With HSE06, we obtain for Tc on Zr's site in monoclinic ZrO2 (P21/c) (charge +2, spin 1/2, about C1 symmetry, nucleus: Zr with 7 O at 2.04 to 2.27 Å, 3.44 Å from the atom with the most spin) (remark: not checked against measurements) a ⁹¹Zr nuclear quadrupole coupling constant (NQCC) of -32.4 MHz and a quadrupolar asymmetry parameter ηQ of 0.63.

Calculations on the Ti–Sr complex (Ti_Hf–Sr_Hf) in ordered Hf0.5Zr0.5O2 (Pc) (polar orthorhombic phase, Hf and Zr in alternate (001) planes, charge -1, spin 1/2, about C1 symmetry, nucleus: Zr with 7 O at 2.02 to 2.40 Å, 2.1 Å from the atom with the most spin) with DD-PBE0 on HSE06 geometries (remark: this charge is never the stable one) yield a ⁹¹Zr nuclear quadrupole coupling constant (NQCC) of 27.5 MHz and an atomic spin population (Voronoi partitioning) of -0.012 electrons.